Calculated properties

| formula | space group | theory | remark | magnetization M [μ_B/atom] |
|---|---|---|---|---|
| NdCu2O4 | C2/c | DFT-r2SCAN | 4f moments left out | 0.00 |
| Mg3HgSe4 | Pm-3m | r²SCAN+rVV10 | - | 0.00 |